DFT results

Task: estimate the HSE result for the Co₄Ga₃Ge(110) surface (No. 123) (4.0 Å film) (remark: doubtful).
Answer: vacuum work function 4.28 eV

Task: estimate the LAK result for the YO₂(010) surface (No. 12) (7.4 Å film).
Answer: calculated band gap E_g 2.97 eV

Q: What does GGA-PBEsol give for the YVGe(100) surface (No. 129) (7.7 Å film)?
A: The DOS within ~0.2 eV of E_F is 0.841 states/eV per atom and the maximum local spin moment is 0.000 μ_B.

Q: What does WC give for a (110) film of Mg8La (about 14 Å thick ({100} on the underlying cubic axes))?
A: The DOS within ~0.2 eV of E_F is 0.593 states/eV per atom.

Q: What does HSE give for Zn at the Li position (Zn_Li) in Li₂Ba₂ZrS₅ (No. 12) (1 in 6) (remark: doubtful: it includes the strain energy of another functional's geometry)?
A: The substitution energy is 1.29 eV.

Q: What does GGA-PBEsol give for the (100) surface of stannite Cu2HgSiTe4 (I-42m) (6.1 Å film)?
A: The ⟨d_NN⟩ is 2.504 angstrom, the film thickness (nucleus to nucleus) is 6.247 angstrom and the minimum interatomic distance is 2.452 angstrom.

Task: estimate the GGA-PBEsol result for the La₄Ag₂O(001) surface (No. 139) (15.1 Å film).
Answer: surface formation energy 0.74 J/m^2

Q: What does r2SCAN+SOC give for the Zr₈Au(100) surface (No. 139) (4.8 Å film)?
A: The vacuum work function is 3.35 eV.

Task: estimate the HSE result for Zn at the Al position (Zn_Al) (site 2 of 3) in ordered Ga₀.₂₅Al₀.₇₅As (No. 156) (1 in 12).
Answer: substitution energy 1.52 eV

Task: estimate the GGA-PBEsol result for BaSrTiSnO₆ (No. 216) (remark: doubtful).
Answer: average electron effective mass 2.99 m0

Task: estimate the PET-OMat-S (machine-learned potential) result for LaY₅P₂As₄ (No. 12).
Answer: cell volume per atom 24.9 A^3/atom

Task: estimate the HSE03 result for a (110) film of LaSb (about 15 Å thick) (remark: doubtful).
Answer: vacuum work function 3.52 eV